Calculated properties

K4Pd2H6BrCl in Imm2, orthorhombic by DFT (PBEsol) (remark: doubtful) => hole effective mass (harmonic mean over directions) 0.866 m0